First-principles data

Task: estimate the rev-vdW-DF2 result for the reaction RhCp(CO)2* + O* → Rh(cyclo[CCHCHCHCH])(CO)2* + OH* on Rh(111).
Answer: TS C···H distance (bond cleavage) 1.39 Å, H-O separation at the saddle point for the nascent bond 1.24 Å, absolute value of the transition-state imaginary frequency, frozen slab 1411 cm-1, q_Bader(ads) at the TS -0.94 e and zero-point energy contribution to the forward activation barrier -0.23 eV

Q: What does rev-vdW-DF2 give for CCHCHCHC(C)CHC(ads) → CCHC(C)CHCHCC(ads) + H(ads) on the Ru(0001) surface?
A: The TS C···H distance (bond cleavage) is 1.46 Å, the absolute value of the transition-state imaginary frequency, frozen slab is 814 cm-1, the q_Bader(ads) at the TS is -1.41 e and the zero-point energy contribution to the forward activation barrier is -0.16 eV.

Task: estimate the rev-vdW-DF2 result for *CH2C(O)O + *O → *CHC(O)O + *OH on Ir(111).
Answer: TS C···H distance (bond cleavage) 1.46 Å, H-O separation at the saddle point for the nascent bond 1.16 Å, absolute value of the transition-state imaginary frequency, frozen slab 1217 cm-1, q_Bader(ads) at the TS -1.26 e and zero-point energy contribution to the forward activation barrier -0.17 eV

Task: estimate the rev-vdW-DF2 result for cyclo[C(CHCH2)CHCHCHCH]* → cyclo[C(CHCH)CHCHCHCH]* + H* on Mo(110).
Answer: TS C···H distance (bond cleavage) 1.45 Å, absolute value of the transition-state imaginary frequency, frozen slab 891 cm-1, q_Bader(ads) at the TS -1.78 e and zero-point energy contribution to the forward activation barrier -0.14 eV

Q: What does rev-vdW-DF2 give for CH2CHO(ads) → CHCHO(ads) + H(ads) on the Cu(111) surface?
A: The TS C···H distance (bond cleavage) is 1.76 Å, the absolute value of the transition-state imaginary frequency, frozen slab is 997 cm-1, the q_Bader(ads) at the TS is -0.80 e and the zero-point energy contribution to the forward activation barrier is -0.18 eV.